Simulation summary

## Mg<sub>2</sub>SSe<sub>2</sub>Te<sub>3</sub>Zn<sub>4</sub> in Pm
MACE-MPA-0 (machine-learned potential) results
isotropic aggregate V<sub>S</sub>: 2.080 km/s
θ<sub>D</sub> from the mean sound velocity: 230.1 K

## Be<sub>4</sub>O<sub>3</sub>S in Cm
PBEsol results
isotropic aggregate V<sub>S</sub>: 5.967 km/s
θ<sub>D</sub> from the mean sound velocity: 960.5 K

## ordered Hf<sub>0.75</sub>Zr<sub>0.25</sub>O<sub>2</sub> in P2/m
PBEsol results
isotropic aggregate V<sub>S</sub>: 3.505 km/s
θ<sub>D</sub> from the mean sound velocity: 503.1 K

## CdS<sub>2</sub>Se<sub>4</sub>Zn<sub>5</sub> in P1
PBEsol results
isotropic aggregate V<sub>S</sub>: 2.311 km/s
θ<sub>D</sub> from the mean sound velocity: 274.3 K

## CrB-type GeY
PBEsol results
isotropic aggregate V<sub>S</sub>: 3.114 km/s
θ<sub>D</sub> from the mean sound velocity: 366.2 K

## C<sub>6</sub>Si<sub>5</sub>Sn in P1
PET-OMat-S (machine-learned potential) results
isotropic aggregate V<sub>S</sub>: 5.926 km/s
θ<sub>D</sub> from the mean sound velocity: 854.4 K

## SrZrPb2O7 in C2
PBEsol results
isotropic aggregate V<sub>S</sub>: 2.558 km/s
θ<sub>D</sub> from the mean sound velocity: 353.4 K

## O<sub>5</sub>Sc<sub>2</sub>Si in Cmc2<sub>1</sub>
HSE06 results
isotropic aggregate V<sub>S</sub>: 4.670 km/s
θ<sub>D</sub> from the mean sound velocity: 685.0 K

## IrRhSb<sub>2</sub>Ti<sub>2</sub> in P-4m2
PET-OMAD-S (machine-learned potential) results
isotropic aggregate V<sub>S</sub>: 2.242 km/s
θ<sub>D</sub> from the mean sound velocity: 281.9 K

## ordered Sc<sub>3</sub>Cu<sub>2</sub>Al<sub>0.5</sub>In<sub>0.5</sub> in I4/mmm
PET-OMAD-S (machine-learned potential) results
isotropic aggregate V<sub>S</sub>: 2.750 km/s
θ<sub>D</sub> from the mean sound velocity: 349.9 K

## Be<sub>2</sub>SSe<sub>2</sub>Zn in Cmc2<sub>1</sub>
PBEsol results
isotropic aggregate V<sub>S</sub>: 3.270 km/s
θ<sub>D</sub> from the mean sound velocity: 416.3 K

## Cu<sub>4</sub>S<sub>3</sub>TeTi in Cm
PET-OMAD-S (machine-learned potential) results
isotropic aggregate V<sub>S</sub>: 2.534 km/s
θ<sub>D</sub> from the mean sound velocity: 321.5 K

## Cs2ZrBr5Cl in Cm
PBEsol results
isotropic aggregate V<sub>S</sub>: 1.118 km/s
θ<sub>D</sub> from the mean sound velocity: 114.7 K

## ordered Sn<sub>0.5</sub>Si<sub>0.5</sub>HfO<sub>4</sub> in Cmmm
PBEsol results
isotropic aggregate V<sub>S</sub>: 3.810 km/s
θ<sub>D</sub> from the mean sound velocity: 565.5 K

## CoCuAl2 in Imm2
r2SCAN results
isotropic aggregate V<sub>S</sub>: 3.046 km/s
θ<sub>D</sub> from the mean sound velocity: 442.9 K

## Cs<sub>2</sub>PdSe<sub>2</sub> in Immm
PBEsol results
isotropic aggregate V<sub>S</sub>: 1.389 km/s
θ<sub>D</sub> from the mean sound velocity: 147.5 K

## Ga<sub>2</sub>Se<sub>2</sub>Te<sub>2</sub>Zn in P1
PBEsol results
isotropic aggregate V<sub>S</sub>: 2.044 km/s
θ<sub>D</sub> from the mean sound velocity: 226.3 K

## Fe<sub>2</sub>Ni<sub>2</sub>Tl in R-3m
PBEsol results
isotropic aggregate V<sub>S</sub>: 1.699 km/s
θ<sub>D</sub> from the mean sound velocity: 243.8 K

## Ag<sub>3</sub>AuIn<sub>8</sub> in Pm-3m
PET-OMAD-S (machine-learned potential) results
isotropic aggregate V<sub>S</sub>: 1.177 km/s
θ<sub>D</sub> from the mean sound velocity: 138.8 K

## ordered Sn<sub>0.25</sub>Ge<sub>0.5</sub>Si<sub>0.25</sub>O<sub>2</sub> in Cmmm
r2SCAN results
isotropic aggregate V<sub>S</sub>: 4.907 km/s
θ<sub>D</sub> from the mean sound velocity: 763.7 K

## Pb2ZnSSe2 in Imm2
PBEsol results
isotropic aggregate V<sub>S</sub>: 1.442 km/s
θ<sub>D</sub> from the mean sound velocity: 162.2 K

## Cu<sub>2</sub>S<sub>2</sub>SiTe in Imm2
PBEsol results
isotropic aggregate V<sub>S</sub>: 2.651 km/s
θ<sub>D</sub> from the mean sound velocity: 327.5 K

## KNa2H3F6 in C2/m
PBEsol results
isotropic aggregate V<sub>S</sub>: 2.082 km/s
θ<sub>D</sub> from the mean sound velocity: 293.4 K

## ordered SiSe<sub>0.5</sub>S<sub>1.5</sub> in C2
PET-OMAD-S+D3(BJ) (machine-learned potential) results
isotropic aggregate V<sub>S</sub>: 2.597 km/s
θ<sub>D</sub> from the mean sound velocity: 309.8 K